First-principles data

band alignment (HSE06, as a correction to r2SCAN+rVV10) predicts that trigonal MgSnF6 (10-10) (space group P-31c) (against: Si) (remark: about 1.3 eV less on a face of like energy) has a HSE06 conduction band offset at the most stable surface relative to Si of 0.41 eV and a minimum band offset relative to silicon (HSE06) of 0.41 eV.